formula; functional; remark; result
bilayer with MoTe2 on top of PtS2; r²SCAN+rVV10 with HSE06 band edges; -; conduction band discontinuity ΔE_c (positive if higher in MoTe2) 0.412 eV
film of PtGe on AlN(10-10); DFT-r2SCAN; -; specific interface energy γ_i 1.89 J m-2
largely disordered PbZr on amorphous Al2O3 with 4.5 O/nm² between them; r²SCAN with HSE06 band edges; "a learned potential made the glass; doubtful"; hole barrier height 4.331 eV
BaWO4(001)/RbLuO2(0001) heterojunction; r²SCAN+rVV10 with HSE06 band edges; -; "valence band discontinuity ΔE_v (positive if higher in BaWO4) -5.03 eV; conduction band discontinuity ΔE_c (positive if higher in BaWO4) -3.98 eV"